Relaxed structures from a DFT study of interstitial Ga at the Lomer edge dislocation in Si (Fd-3m)

They can include metastable forms and reference structures, such as a clean host or a free molecule. Learned potentials proposed many of the starting structures, and made any amorphous part.

The defect in the dipole's cell (GaSi560, net moment 0.9 μB), relaxed in r2SCAN:
561
Lattice="19.118 -19.3038 -1.9265 19.1181 19.3038 1.9234 0 0 15.3992" pbc="T T T"
Si 19.201 -17.248 0
Si 21.218 -15.867 -0.001
Si 17.394 -15.838 0.001
Si 15.894 -11.677 0.001
Si 19.63 -11.737 0
Si 23.47 -11.735 -0.001
Si 12.125 -11.553 0.001
Si 25.451 -10.373 0
Si 10.192 -10.29 0
Si 14.049 -10.291 0
Si 17.784 -10.317 0
Si 21.554 -10.346 0
Si 8.274 -6.471 -0.001
Si 12.117 -6.47 -0.001
Si 15.828 -6.308 -0.001
Si 19.532 -6.194 0
Si 23.395 -6.168 0
Si 27.342 -6.048 0.005
Si 31.28 -6.048 0.004
Si 10.195 -5.237 -0.001
Si 6.491 -5.022 -0.001
Si 13.9 -5.02 -0.001
Si 17.581 -4.815 -0.001
Si 21.397 -4.808 0
Si 25.29 -4.746 0.003
Si 33.336 -4.742 0.002
Si 29.313 -4.607 0.026
Si 9.006 -1.244 -0.001
Si 11.388 -1.243 -0.001
Si 5.414 -0.766 0
Si 14.979 -0.763 -0.001
Si 1.544 -0.71 0.001
Si 18.843 -0.707 0
Si 22.708 -0.667 0.003
Si 35.909 -0.666 0
Si 26.637 -0.537 0.013
Si 31.975 -0.538 0.011
Si 18.851 -18.593 1.924
Si 17.582 -14.481 1.924
Si 21.396 -14.496 1.923
Si 19.534 -13.105 1.924
Si 23.398 -13.137 1.923
Si 15.826 -12.992 1.925
Si 10.194 -9.009 1.924
Si 14.05 -9.007 1.924
Si 17.784 -8.981 1.924
Si 21.553 -8.954 1.924
Si 25.448 -8.94 1.926
Si 29.312 -8.931 1.924
Si 8.261 -7.746 1.924
Si 12.126 -7.745 1.924
Si 15.895 -7.62 1.924
Si 19.63 -7.561 1.925
Si 23.472 -7.569 1.925
Si 27.373 -7.49 1.928
Si 10.196 -3.991 1.924
Si 6.585 -3.721 1.924
Si 13.809 -3.719 1.924
Si 17.393 -3.458 1.924
Si 21.214 -3.438 1.925
Si 25.155 -3.347 1.926
Si 33.464 -3.343 1.925
Si 29.308 -3.116 1.927
Si 8.507 -2.477 1.924
Si 11.885 -2.477 1.924
Si 4.988 -2.099 1.925
Si 15.407 -2.095 1.923
Si 19.2 -2.049 1.924
Si 23.053 -2.02 1.925
Si 35.57 -2.021 1.923
Si 27.049 -1.899 1.927
Si 31.567 -1.9 1.926
Si 7.942 1.895 1.924
Si 12.451 1.895 1.923
Si 3.941 2.021 1.925
Si 16.448 2.023 1.923
Si 20.3 2.053 1.923
Si 24.088 2.101 1.928
Si 34.526 2.105 1.927
Si 27.616 2.479 1.928
Si 30.999 2.479 1.929
Si 10.197 3.11 1.924
Si 6.047 3.342 1.925
Si 14.344 3.344 1.923
Si 18.287 3.439 1.922
Si 22.104 3.466 1.924
Si 25.69 3.719 1.924
Si 32.923 3.723 1.924
Si 29.308 3.991 1.924
Si 8.258 7.481 1.925
Si 12.13 7.482 1.924
Si 16.034 7.57 1.923
Si 19.872 7.567 1.923
Si 23.608 7.626 1.925
Si 27.378 7.749 1.925
Si 10.195 8.923 1.926
Si 14.056 8.932 1.925
Si 17.949 8.959 1.923
Si 21.718 8.986 1.923
Si 25.453 9.011 1.923
Si 23.682 12.994 1.923
Si 16.111 13.136 1.924
Si 19.977 13.109 1.923
Si 18.112 14.497 1.924
Si 21.928 14.488 1.923
Si 19.201 -17.248 3.848
Si 21.218 -15.867 3.848
Si 17.394 -15.839 3.847
Si 15.894 -11.677 3.848
Si 19.631 -11.737 3.848
Si 23.469 -11.736 3.848
Si 12.125 -11.554 3.848
Si 25.449 -10.375 3.849
Si 10.192 -10.29 3.849
Si 14.049 -10.291 3.849
Si 17.784 -10.317 3.849
Si 21.555 -10.345 3.849
Si 8.274 -6.471 3.849
Si 12.117 -6.47 3.849
Si 15.828 -6.307 3.849
Si 19.532 -6.194 3.85
Si 23.395 -6.168 3.85
Si 27.347 -6.038 3.849
Si 31.273 -6.038 3.848
Si 10.195 -5.237 3.849
Si 6.491 -5.022 3.849
Si 13.9 -5.021 3.849
Si 17.582 -4.815 3.849
Si 21.397 -4.808 3.85
Si 25.288 -4.746 3.85
Si 33.335 -4.743 3.848
Si 29.312 -4.578 3.849
Si 9.006 -1.244 3.848
Si 11.388 -1.243 3.849
Si 5.413 -0.766 3.85
Si 14.979 -0.763 3.848
Si 1.542 -0.709 3.85
Si 18.845 -0.707 3.849
Si 22.712 -0.667 3.85
Si 35.905 -0.666 3.847
Si 26.652 -0.544 3.849
Si 31.961 -0.544 3.848
Si 7.548 0.545 3.849
Si 12.846 0.546 3.848
Si 3.606 0.668 3.85
Si 16.786 0.671 3.847
Si 20.655 0.71 3.847
Si 24.52 0.764 3.848
Si 34.098 0.767 3.847
Si 28.116 1.24 3.848
Si 30.498 1.241 3.849
Si 10.196 4.571 3.849
Si 6.172 4.74 3.849
Si 14.216 4.74 3.848
Si 18.105 4.808 3.847
Si 21.916 4.822 3.847
Si 25.602 5.023 3.848
Si 33.015 5.026 3.848
Si 29.309 5.239 3.848
Si 8.235 6.034 3.849
Si 12.157 6.035 3.849
Si 16.108 6.167 3.847
Si 19.967 6.2 3.847
Si 23.673 6.31 3.848
Si 27.386 6.471 3.848
Si 31.23 6.473 3.848
Si 17.952 10.349 3.848
Si 21.721 10.322 3.848
Si 25.456 10.295 3.848
Si 16.034 11.734 3.849
Si 19.876 11.742 3.848
Si 23.611 11.682 3.848
Si 22.119 15.844 3.849
Si 18.293 15.868 3.849
Si 20.31 17.251 3.849
Si 14.058 10.363 3.851
Si 12.134 11.812 3.854
Si 18.853 -18.592 5.772
Si 17.583 -14.48 5.77
Si 21.396 -14.496 5.773
Si 19.535 -13.104 5.772
Si 23.398 -13.137 5.773
Si 15.828 -12.989 5.773
Si 10.194 -9.01 5.774
Si 14.05 -9.007 5.774
Si 17.784 -8.982 5.774
Si 21.553 -8.955 5.774
Si 25.447 -8.94 5.772
Si 29.311 -8.931 5.773
Si 8.261 -7.746 5.774
Si 12.126 -7.745 5.774
Si 15.895 -7.621 5.774
Si 19.629 -7.561 5.774
Si 23.472 -7.569 5.774
Si 27.373 -7.49 5.77
Si 10.196 -3.991 5.774
Si 6.585 -3.721 5.774
Si 13.809 -3.719 5.773
Si 17.393 -3.458 5.774
Si 21.214 -3.438 5.774
Si 25.155 -3.347 5.773
Si 33.464 -3.343 5.771
Si 29.308 -3.116 5.771
Si 8.507 -2.477 5.773
Si 11.885 -2.477 5.774
Si 4.988 -2.098 5.774
Si 15.406 -2.095 5.773
Si 19.2 -2.049 5.773
Si 23.053 -2.019 5.774
Si 35.57 -2.021 5.771
Si 27.048 -1.899 5.771
Si 31.567 -1.9 5.77
Si 7.942 1.895 5.774
Si 12.451 1.895 5.773
Si 3.941 2.021 5.774
Si 16.448 2.023 5.772
Si 20.299 2.053 5.771
Si 24.087 2.101 5.768
Si 34.525 2.105 5.768
Si 27.616 2.479 5.767
Si 30.999 2.479 5.768
Si 10.197 3.11 5.773
Si 6.047 3.342 5.774
Si 14.344 3.344 5.772
Si 18.287 3.44 5.771
Si 22.103 3.466 5.77
Si 25.69 3.72 5.772
Si 32.922 3.723 5.772
Si 29.307 3.991 5.772
Si 8.258 7.481 5.774
Si 12.13 7.481 5.774
Si 16.035 7.568 5.772
Si 19.872 7.568 5.771
Si 23.608 7.626 5.771
Si 27.378 7.749 5.771
Si 10.195 8.923 5.774
Si 14.059 8.928 5.773
Si 17.949 8.959 5.772
Si 21.718 8.986 5.772
Si 25.453 9.011 5.772
Si 23.681 12.995 5.773
Si 16.11 13.136 5.774
Si 19.976 13.109 5.773
Si 18.111 14.497 5.774
Si 21.928 14.488 5.773
Si 19.202 -17.248 7.697
Si 21.218 -15.866 7.698
Si 17.399 -15.832 7.696
Si 15.893 -11.678 7.699
Si 19.63 -11.738 7.698
Si 23.47 -11.735 7.698
Si 12.125 -11.553 7.698
Si 25.451 -10.373 7.698
Si 10.192 -10.29 7.699
Si 14.049 -10.291 7.699
Si 17.784 -10.318 7.699
Si 21.554 -10.346 7.698
Si 8.274 -6.471 7.699
Si 12.117 -6.47 7.698
Si 15.828 -6.308 7.699
Si 19.531 -6.195 7.699
Si 23.394 -6.168 7.7
Si 27.341 -6.048 7.694
Si 31.28 -6.048 7.692
Si 10.195 -5.237 7.699
Si 6.491 -5.022 7.699
Si 13.9 -5.02 7.698
Si 17.581 -4.815 7.699
Si 21.396 -4.808 7.699
Si 25.289 -4.745 7.696
Si 33.336 -4.743 7.694
Si 29.312 -4.608 7.671
Si 9.006 -1.244 7.698
Si 11.388 -1.243 7.698
Si 5.414 -0.766 7.699
Si 14.979 -0.763 7.698
Si 1.544 -0.71 7.699
Si 18.843 -0.707 7.698
Si 22.707 -0.666 7.697
Si 35.909 -0.666 7.694
Si 26.636 -0.536 7.686
Si 31.975 -0.538 7.685
Si 7.548 0.545 7.699
Si 12.846 0.546 7.698
Si 3.607 0.668 7.699
Si 16.785 0.671 7.696
Si 20.653 0.711 7.696
Si 24.51 0.771 7.692
Si 34.107 0.773 7.692
Si 28.117 1.233 7.684
Si 30.497 1.233 7.685
Si 10.195 4.571 7.699
Si 6.172 4.74 7.699
Si 14.216 4.74 7.697
Si 18.105 4.808 7.696
Si 21.913 4.825 7.692
Si 25.599 5.028 7.692
Si 33.016 5.03 7.693
Si 29.308 5.244 7.693
Si 8.235 6.034 7.699
Si 12.156 6.035 7.698
Si 16.107 6.167 7.697
Si 19.965 6.202 7.695
Si 23.67 6.314 7.695
Si 27.384 6.475 7.697
Si 31.231 6.476 7.697
Si 17.952 10.349 7.698
Si 21.722 10.321 7.697
Si 25.456 10.295 7.697
Si 14.058 10.363 7.696
Si 16.034 11.733 7.698
Si 19.877 11.742 7.698
Si 23.612 11.682 7.697
Si 12.134 11.812 7.695
Si 22.119 15.844 7.698
Si 18.293 15.868 7.698
Si 20.31 17.251 7.698
Si 18.857 -18.589 9.624
Si 17.582 -14.48 9.624
Si 21.396 -14.496 9.623
Si 19.535 -13.104 9.624
Si 23.398 -13.137 9.623
Si 15.826 -12.99 9.624
Si 10.194 -9.009 9.624
Si 14.05 -9.007 9.624
Si 17.784 -8.982 9.624
Si 21.552 -8.956 9.624
Si 25.448 -8.939 9.623
Si 29.311 -8.933 9.623
Si 8.261 -7.746 9.624
Si 12.126 -7.745 9.623
Si 15.895 -7.62 9.624
Si 19.629 -7.561 9.624
Si 23.471 -7.571 9.623
Si 27.375 -7.49 9.621
Si 10.196 -3.992 9.624
Si 6.586 -3.722 9.624
Si 13.809 -3.719 9.623
Si 17.391 -3.459 9.624
Si 21.208 -3.44 9.624
Si 25.134 -3.355 9.628
Si 33.485 -3.351 9.624
Si 29.31 -3.143 9.601
Si 8.508 -2.477 9.623
Si 11.885 -2.477 9.623
Si 4.989 -2.098 9.624
Si 15.405 -2.095 9.623
Si 19.197 -2.048 9.623
Si 23.042 -2.015 9.623
Si 35.58 -2.019 9.621
Si 27.018 -1.896 9.6
Si 31.594 -1.9 9.6
Si 7.942 1.895 9.624
Si 12.451 1.895 9.623
Si 3.941 2.021 9.624
Si 16.447 2.023 9.621
Si 20.298 2.053 9.621
Si 24.077 2.112 9.608
Si 34.532 2.113 9.611
Si 27.611 2.491 9.584
Si 31.001 2.492 9.587
Si 10.197 3.11 9.623
Si 6.047 3.342 9.624
Si 14.344 3.345 9.622
Si 18.286 3.441 9.621
Si 22.095 3.475 9.618
Si 25.681 3.728 9.619
Si 32.929 3.73 9.619
Si 29.306 4 9.621
Si 8.258 7.481 9.624
Si 12.13 7.482 9.623
Si 16.034 7.569 9.622
Si 19.872 7.567 9.621
Si 23.609 7.625 9.622
Si 27.378 7.749 9.622
Si 10.195 8.923 9.623
Si 14.057 8.931 9.622
Si 17.95 8.959 9.622
Si 21.719 8.986 9.622
Si 25.453 9.011 9.623
Si 23.682 12.994 9.622
Si 16.111 13.136 9.623
Si 19.977 13.109 9.623
Si 18.113 14.497 9.622
Si 21.929 14.488 9.623
Si 19.202 -17.248 11.55
Si 21.219 -15.866 11.548
Si 15.893 -11.678 11.549
Si 19.63 -11.738 11.549
Si 23.47 -11.735 11.548
Si 12.125 -11.553 11.549
Si 25.451 -10.373 11.548
Si 10.192 -10.29 11.549
Si 14.049 -10.291 11.548
Si 17.784 -10.318 11.549
Si 21.554 -10.346 11.549
Si 8.274 -6.471 11.549
Si 12.117 -6.47 11.548
Si 15.828 -6.308 11.549
Si 19.531 -6.195 11.549
Si 23.391 -6.172 11.55
Si 27.343 -6.048 11.549
Si 31.278 -6.048 11.548
Si 10.195 -5.237 11.548
Si 6.491 -5.022 11.549
Si 13.9 -5.021 11.548
Si 17.581 -4.815 11.549
Si 21.395 -4.808 11.549
Si 25.285 -4.751 11.55
Si 33.339 -4.747 11.547
Si 29.313 -4.6 11.548
Si 9.006 -1.244 11.548
Si 11.388 -1.243 11.548
Ga 29.275 -1.194 11.548
Si 5.414 -0.766 11.549
Si 14.978 -0.763 11.548
Si 1.545 -0.71 11.549
Si 18.841 -0.707 11.549
Si 22.696 -0.672 11.55
Si 35.917 -0.67 11.547
Si 26.596 -0.523 11.55
Si 31.998 -0.529 11.547
Si 7.549 0.545 11.549
Si 12.845 0.546 11.548
Si 3.608 0.669 11.55
Si 16.784 0.672 11.546
Si 20.649 0.714 11.547
Si 24.467 0.803 11.546
Si 34.141 0.799 11.547
Si 28.078 1.31 11.548
Si 30.531 1.307 11.549
Si 10.195 4.571 11.549
Si 6.172 4.74 11.549
Si 14.216 4.74 11.547
Si 18.105 4.808 11.547
Si 21.915 4.825 11.547
Si 25.602 5.025 11.548
Si 33.014 5.028 11.548
Si 29.308 5.243 11.548
Si 8.234 6.034 11.549
Si 12.157 6.035 11.548
Si 16.107 6.168 11.547
Si 19.965 6.202 11.546
Si 23.673 6.312 11.547
Si 27.385 6.475 11.548
Si 31.231 6.476 11.547
Si 17.953 10.348 11.547
Si 21.722 10.321 11.547
Si 25.455 10.295 11.547
Si 14.057 10.364 11.548
Si 16.035 11.732 11.547
Si 19.877 11.742 11.547
Si 23.611 11.682 11.547
Si 12.131 11.813 11.546
Si 22.121 15.843 11.548
Si 18.299 15.866 11.548
Si 20.314 17.251 11.547
Si 17.4 -15.832 11.551
Si 18.853 -18.592 13.474
Si 17.583 -14.48 13.477
Si 21.397 -14.496 13.474
Si 19.535 -13.104 13.475
Si 23.398 -13.137 13.473
Si 15.828 -12.989 13.475
Si 10.194 -9.01 13.474
Si 14.05 -9.007 13.474
Si 17.784 -8.982 13.474
Si 21.552 -8.956 13.474
Si 25.448 -8.939 13.474
Si 29.311 -8.933 13.474
Si 8.261 -7.746 13.474
Si 12.126 -7.745 13.473
Si 15.894 -7.621 13.474
Si 19.629 -7.561 13.474
Si 23.471 -7.571 13.475
Si 27.375 -7.49 13.476
Si 10.196 -3.992 13.473
Si 6.586 -3.722 13.474
Si 13.809 -3.719 13.473
Si 17.391 -3.459 13.473
Si 21.209 -3.44 13.474
Si 25.135 -3.355 13.472
Si 33.485 -3.351 13.471
Si 29.31 -3.143 13.497
Si 8.508 -2.477 13.473
Si 11.885 -2.477 13.473
Si 4.989 -2.098 13.474
Si 15.405 -2.095 13.473
Si 19.197 -2.048 13.473
Si 23.043 -2.016 13.475
Si 35.58 -2.018 13.473
Si 27.019 -1.896 13.497
Si 31.595 -1.9 13.495
Si 7.942 1.895 13.474
Si 12.451 1.895 13.473
Si 3.941 2.021 13.475
Si 16.447 2.023 13.472
Si 20.298 2.053 13.474
Si 24.078 2.111 13.486
Si 34.533 2.114 13.484
Si 27.611 2.492 13.511
Si 31.002 2.493 13.509
Si 10.197 3.11 13.473
Si 6.047 3.342 13.474
Si 14.344 3.345 13.472
Si 18.286 3.441 13.472
Si 22.096 3.474 13.474
Si 25.682 3.728 13.477
Si 32.93 3.731 13.476
Si 29.307 4 13.475
Si 8.258 7.481 13.474
Si 12.13 7.482 13.473
Si 16.034 7.569 13.472
Si 19.872 7.567 13.472
Si 23.609 7.624 13.473
Si 27.378 7.749 13.473
Si 10.195 8.923 13.474
Si 14.056 8.932 13.473
Si 17.95 8.959 13.473
Si 21.719 8.986 13.472
Si 25.453 9.011 13.472
Si 23.682 12.994 13.472
Si 16.114 13.133 13.473
Si 19.977 13.108 13.473
Si 18.113 14.496 13.473
Si 21.929 14.487 13.473
Si 7.549 0.545 15.399
Si 12.846 0.546 15.398
Si 3.607 0.668 15.4
Si 16.785 0.671 15.396
Si 20.653 0.711 15.398
Si 24.51 0.771 15.403
Si 34.107 0.773 15.403
Si 28.117 1.233 15.412
Si 30.498 1.234 15.411
Si 10.195 4.571 15.398
Si 6.172 4.74 15.399
Si 14.216 4.74 15.398
Si 18.105 4.809 15.397
Si 21.914 4.824 15.401
Si 25.599 5.028 15.403
Si 33.017 5.03 15.403
Si 29.309 5.244 15.403
Si 8.235 6.034 15.399
Si 12.156 6.035 15.398
Si 16.107 6.168 15.397
Si 19.965 6.201 15.398
Si 23.67 6.314 15.399
Si 27.385 6.475 15.398
Si 31.232 6.476 15.398
Si 17.953 10.348 15.398
Si 21.722 10.321 15.397
Si 25.456 10.295 15.398
Si 14.057 10.364 15.399
Si 16.035 11.733 15.399
Si 19.877 11.741 15.398
Si 23.612 11.682 15.397
Si 12.131 11.813 15.402
Si 22.121 15.843 15.398
Si 18.299 15.866 15.398
Si 20.314 17.251 15.398
